Simulation summary

With r2SCAN meta-GGA, we obtain for Ca2 N2 Pt1 (I4/mmm) a total magnetic moment per atom of 0.00 Bohr magnetons per atom.

With r2SCAN+rVV10, we obtain for Er2 Sn1 Te1 (I4₁/amd) (remark: 4f moments left out) a total magnetic moment per atom of 0.00 Bohr magnetons per atom.